First-principles data

- LiAgP2S6 (space group C2), -1.5% biaxial strain in the (010) plane, other dimensions held: GGA-PBE (remark: doubtful) hole effective mass mh* harmonically averaged over directions 0.975 m0